Q: What does r²SCAN give for amorphous (ZrO2)0.795(Sc2O3)0.133(Al2O3)0.036(Nb2O5)0.036 (remark: a learned potential made the glass)?
A: The static dielectric constant ε0 is 22.6.

Task: estimate the r²SCAN result for amorphous Si0.61Al0.39O1.381N0.283 (remark: a learned potential made the glass).
Answer: static dielectric constant ε0 6.24

Q: What does r²SCAN give for amorphous (TiO2)0.667(Nb2O5)0.22(Ta2O5)0.113 (remark: a learned potential made the glass)?
A: The static dielectric constant ε0 is 26.9.

Q: What does r²SCAN give for amorphous (SiO2)0.67(Al2O3)0.136(SrO)0.193 (remark: a learned potential made the glass)?
A: The static dielectric constant ε0 is 6.11.

Q: What does r²SCAN give for amorphous (HfO2)0.78(SiO2)0.09(GeO2)0.05(TeO2)0.08 (remark: a learned potential made the glass)?
A: The static dielectric constant ε0 is 17.2.

Q: What does r²SCAN give for amorphous Al65Si35 oxynitride with 42% N (remark: a learned potential made the glass)?
A: The static dielectric constant ε0 is 8.98.

Task: estimate the r²SCAN result for amorphous (Al2O3)0.325(SiO2)0.344(TiO2)0.172(HfO2)0.159 (remark: a learned potential made the glass).
Answer: static dielectric constant ε0 9.16

Task: estimate the r²SCAN result for amorphous Si0.78Zr0.22O1.263N0.491 (remark: a learned potential made the glass).
Answer: static dielectric constant ε0 8.29

Q: What does r²SCAN give for amorphous (ZnO)0.742(WO3)0.183(Ga2O3)0.075 (remark: a learned potential made the glass)?
A: The static dielectric constant ε0 is 12.2.

Q: What does r²SCAN give for amorphous Ge36S64 (remark: a learned potential made the glass)?
A: The static dielectric constant ε0 is 7.24.

Q: What does r²SCAN give for amorphous Sb14Se86 (remark: a learned potential made the glass)?
A: The static dielectric constant ε0 is 12.5.

Task: estimate the r²SCAN result for amorphous (TiO2)0.71(SiO2)0.29 (remark: a learned potential made the glass).
Answer: static dielectric constant ε0 17.7

Task: estimate the r²SCAN result for amorphous (Al2O3)0.569(SiO2)0.228(HfO2)0.146(Y2O3)0.057 (remark: a learned potential made the glass).
Answer: static dielectric constant ε0 8.80

Task: estimate the r²SCAN result for amorphous (HfO2)0.637(Y2O3)0.274(SiO2)0.089 (remark: a learned potential made the glass).
Answer: static dielectric constant ε0 17.0

Q: What does r²SCAN give for amorphous (La2O3)0.905(HfO2)0.095 (remark: a learned potential made the glass)?
A: The static dielectric constant ε0 is 29.3.

Task: estimate the r²SCAN result for amorphous (In2O3)0.786(WO3)0.214 (remark: a learned potential made the glass).
Answer: static dielectric constant ε0 17.7

Task: estimate the r²SCAN result for amorphous (HfO2)0.534(TiO2)0.33(Lu2O3)0.136 (remark: a learned potential made the glass).
Answer: static dielectric constant ε0 21.8

Task: estimate the r²SCAN result for amorphous (Ga2O3)0.331(ZnO)0.529(In2O3)0.14 (remark: a learned potential made the glass).
Answer: static dielectric constant ε0 14.3

Q: What does r²SCAN give for amorphous (ZnO)0.694(Ga2O3)0.176(HfO2)0.129 (remark: a learned potential made the glass)?
A: The static dielectric constant ε0 is 14.3.

Task: estimate the r²SCAN result for amorphous (ZnO)0.41(SnO2)0.3(SiO2)0.29 (remark: a learned potential made the glass).
Answer: static dielectric constant ε0 11.3

Q: What does r²SCAN give for amorphous Si0.67Al0.33O0.631N0.803 (remark: a learned potential made the glass)?
A: The static dielectric constant ε0 is 7.94.

Q: What does r²SCAN give for amorphous (GeO2)0.6(Nb2O5)0.176(SiO2)0.224 (remark: a learned potential made the glass)?
A: The static dielectric constant ε0 is 7.81.

Task: estimate the r²SCAN result for amorphous (ZrO2)0.562(HfO2)0.396(Lu2O3)0.042 (remark: a learned potential made the glass).
Answer: static dielectric constant ε0 21.6

Q: What does r²SCAN give for amorphous (SiO2)0.726(B2O3)0.274 (remark: a learned potential made the glass)?
A: The static dielectric constant ε0 is 3.62.